According to r2SCAN + spin-orbit coupling, Sc2Co3Cu [R-3m] has an orbital magnetic moment of scandium with spins along the a axis of -0.013 μ_B.

At the HSE06 + spin-orbit coupling level, Ba4BiPO [No. 107] shows an intrinsic a-axis conductivity per unit relaxation time (σa/τ) at T = 300 K of 2.3e-06 ×10¹⁸ per Ω m s and an intrinsic σ/τ along c at 300 K of 3.6e-07 ×10¹⁸ per Ω m s.